With r²SCAN, we obtain for a Ge-for-Nb substitution in D022 NbPd3 (1 in 9) a substitution energy of 0.62 eV.
Calculations on a Fe-for-Ge substitution in α-germanium selenide (1 in 16) with HSE (remark: doubtful: it includes the strain energy of another functional's geometry) yield a substitution energy of -0.17 eV.
Calculations on Si substituting for As (site 3 of 3) in Al7P2As5 in Imm2 (1 in 10) with r²SCAN yield a substitution energy of 2.58 eV.
Calculations on a Ga-for-Sn substitution in La9ScSn2 in P4/mmm (1 in 4) with r²SCAN yield a substitution energy of 0.94 eV.
Calculations on a Zn-for-Ga substitution (site 5 of 6) in As2Ga6NP3 in Pm (1 in 12) with r²SCAN yield a substitution energy of 0.39 eV.
Calculations on an Al-for-Fe substitution (8-fold site) in Fe5Ge3 in P63/mcm (1 in 20) with HSE yield a substitution energy of 0.42 eV.
Calculations on As substituting for W in δ-WN in P-6m2 (1 in 18) with PET-MAD-S 1.6 (machine-learned potential) yield a substitution energy of 2.19 eV.
Calculations on a Co-for-Si substitution (site 3 of 4) in ordered Ge0.125Si0.875 in P-4m2 (1 in 28) with GGA-PBEsol yield a substitution energy of 1.48 eV.
With HSE06+D3(BJ), we obtain for a N-for-S substitution (site 3 of 3) in S5SeTa2W in Cm (1 in 20) a substitution energy of 1.85 eV.
With HSE, we obtain for a Sb-for-Te substitution (site 1 of 2) in ordered AgGaS0.5Te1.5 in C2 (1 in 12) (remark: doubtful: it includes the strain energy of another functional's geometry) a substitution energy of 1.28 eV.
Calculations on Ga substituting for Si (next to 10 Ni) in CoNi7Si2Ge2 in Pm (1 in 4) with r²SCAN+rVV10 yield a substitution energy of 0.50 eV.
With HSE, we obtain for a Re-for-Zn substitution in IGZO (InGaZnO4) in R3m (1 in 4) (remark: doubtful: it includes the strain energy of another functional's geometry) a substitution energy of 5.34 eV.
Calculations on Pb substituting for Sb in Zr6RhSb2 in P31m (1 in 6) with AM05 (remark: doubtful: it includes the strain energy of another functional's geometry) yield a substitution energy of 1.49 eV.
With WC, we obtain for Bi substituting for Si in Li2CdSiO4 in Pmn21 (1 in 4) (remark: doubtful: it includes the strain energy of another functional's geometry) a substitution energy of 7.24 eV.
Calculations on a Pb-for-Ga substitution in Ag3Al4GaLa2 in P-4m2 (1 in 4) with PET-MAD-S 1.6 (machine-learned potential) yield a substitution energy of 0.69 eV.
Calculations on substitutional Ta in α-tungsten (1 in 32) with MACE-MPA-0 (machine-learned potential) yield a substitution energy of -0.50 eV.
Calculations on an In-for-Sn substitution in Ir2La3PtSn3 in P31m (1 in 9) with GGA-PBEsol yield a substitution energy of 0.44 eV.
With SevenNet-l3i5 (machine-learned potential), we obtain for a Cu-for-Fe substitution in Co2Fe in P-3m1 (1 in 12) a substitution energy of -0.70 eV.
With GGA-PBEsol, we obtain for a vanadium-for-Ti substitution (site 3 of 3) in CNTiW in P3 (1 in 9) a substitution energy of 0.54 eV.
Calculations on an In-for-Ga substitution in Co4GaGe3Y2 in P-4m2 (1 in 4) with PET-OMAD-S (machine-learned potential) yield a substitution energy of 1.09 eV.
Calculations on As substituting for Se in Cu3NbS3Se in R3m (1 in 4) with rev-vdW-DF2 (remark: doubtful: it includes the strain energy of another functional's geometry) yield a substitution energy of 1.71 eV.
Calculations on an Y-for-La substitution (3-fold site) in La5Pt2Sn in Fmmm (1 in 20) with r²SCAN yield a substitution energy of -0.05 eV.
With r²SCAN, we obtain for a Pt-for-Pd substitution (site 2 of 2) in Ge2NaPd3 in Imma (1 in 18) a substitution energy of -0.09 eV.
Calculations on Ga substituting for Ge in Sc3ZnAl3Ge2 in P31m (1 in 6) with PET-OMat-S (machine-learned potential) yield a substitution energy of 0.22 eV.